Simulation summary

| compound | symmetry | method | compression modulus [GPa] |
|---|---|---|---|
| Na1 Pb1 Sb1 | P63mc | DFT-PBEsol | 21 |
| AgBS2 | I-42d | DFT-PBEsol | 105 |